Simulation summary

crystal & space group & functional & N(E) within ~0.2 eV of E$_{F}$ [states/eV per atom] \\
\hline
B$_{6}$Nb$_{2}$W & R$\bar{3}$m, no. 166 & rMS-RPBEl & 0.403 \\